Calculated properties

1. bare m-HfO2(-111) surface, ordered monolayer of the phosphonic acid C11H25O4P (R-PO(OH)2 → RPO3H* + H*, R = 11-hydroxyundecyl, H* on a surface anion), coverage 4.58 molecules nm⁻², 2 per surface cell: rev-vdW-DF2 (remark: a proton has passed between the heads, so the equation gives their average form) n(gauche) for the tail bonds 0 per cell, number of adsorbate–surface bonds averaged over the molecules 1.5 per molecule, mean d(O_mol–Hf_surf) 2.16 Å
2. Na + Cd system (two neutral atoms in free space), lowest potential curve found, separated-atom asymptote set to zero: scalar-relativistic ωB97M-V (remark: not checked against measurements) interatomic potential at 1.8 Å 4.646 eV, interatomic potential at 2 Å 2.480 eV, interatomic potential at 2.2 Å 1.292 eV, interatomic potential at 2.4 Å 0.624 eV, interatomic potential at 2.6 Å 0.254 eV, interatomic potential at 2.8 Å 0.059 eV
3. gas-phase reaction TaF4Br → TaF3Br + F: PBE0-D3(BJ) bond dissociation enthalpy at 298 K 553.5 kJ/mol, entropy of reaction at 298 K and 1 bar 152 J/(mol K)
4. surface reaction CH2CCHCCH* → CHCCHCCH* + H* on the Si-terminated PtSi(011) surface (axes b < a < c): RPBE//rev-vdW-DF2 transition-state energy relative to the adsorbed reactant 1.74 eV, apparent activation energy relative to the gas-phase reactant -0.71 eV
5. adsorbed Ru monomer on a pseudomorphic Ni double layer on Co(0001): transition-state theory on r²SCAN+rVV10 with RPBE's prefactor (remark: not checked against measurements; the added element's arrangement is assumed) adatom hop rate per path along the easy diffusion direction at 25 °C 9e+10 s⁻¹
6. gas-phase reaction Co(acac)(cod) + H2 → CoH(cod) + Hacac, acac: acetylacetonato, cod: 1,5-cyclooctadiene: ωB97M-V//PBE0-D3(BJ) (remark: not checked against measurements; the saddle lies below the separated products; a ground state's spin is unsure; oxidative addition wasn't searched) single-step enthalpy barrier at 298 K from separated reactants 112.5 kJ/mol, ΔG‡ (298 K, 1 bar), one step, relative to separated reactants 148 kJ/mol, ΔG‡ (500 K, 1 bar), one step, relative to separated reactants 173 kJ/mol, ΔG‡ (700 K, 1 bar), one step, relative to separated reactants 200 kJ/mol
7. aqueous [LaF2(H2O)6]⁺, dodecahedral, singlet: ωB97M-V/SMD//B3LYP-D4 with 12 explicit outer waters total intrinsic atomic orbital (IAO) charge on the outer waters 0.20 e
8. dissociation of SiIN(C(CH3)(NCH3))(CH3)* into SiN(C(CH3)(NCH3))(CH3)* and I* on Ni/Si-terminated NiSi(111): rev-vdW-DF2 (remark: not checked against measurements) energy of reaction with all species adsorbed separately -0.91 eV
9. SnAu in P63/mmc, shear displacement by [0001] across the (11-20) plane, d = 2.18 Å between the atomic planes on either side of the cut: LDA on r²SCAN geometries (remark: not checked against measurements) γ_us (normal and lateral relaxation) 536 mJ/m²
10. thermal atomic layer deposition of IrAl from Ir(CH2CHCH2)(CO)3, followed by Al(CH3)2Cl and then H2, on the mixed Al/Ir-terminated IrAl(110) surface, doses: 10 Pa for 2 s then 100 Pa for 10 s then 100 Pa for 10 s, with 5 s purges: a mean-field microkinetic model on optB88-vdW//rev-vdW-DF2 (worse than guessing on published processes) (remark: this model missed its lab check; growth from the precursor alone may be false; the model has no sink for the precursor's carbon, so any that stays limits growth; self-limited growth, with solid C favoured) net Al atom uptake per ALD cycle at 200 °C 5.6 atoms/nm², net Ir atom uptake per ALD cycle at 200 °C 5.6 atoms/nm²
11. perovskite SrTiO3 with 1 In for Ti and 1 F for O in 4 formula units, lowest arrangement found, stress-free, space group P1, pseudocubic axes a ≤ b ≤ c, single domain at 0 K and fixed strain: DFT-LDA (remark: the same calculation in r2SCAN+rVV10 missed its lab check; the cell is polar, so this may be a frozen ferroelectric's response; omits the quantum motion that keeps real SrTiO3 non-polar) min. principal dielectric constant (static) 56.6, middle eigenvalue of the static dielectric tensor 68.2, maximum principal static relative permittivity 91.3
12. gaseous Ti(NH2)(NMe2)3: PBE0-D3(BJ) shortest Ti–N bond distance between the central atom and a ligand 1.893 Å, d_max(Ti-N), center to ligand 1.921 Å, partial charge on the central Ti from IAO population analysis 1.34 e, Q_Bader of the central Ti 2.13 e